Simulation summary

AuNiTaTi (P4mm) was studied in r²SCAN, where its absorption cross section per unit volume of a small sphere in water from 400 to 700 nm equals 9.9 μm²/μm³ and its absorption cross section per unit volume of a small sphere in water from 700 to 1350 nm equals 4.0 μm²/μm³.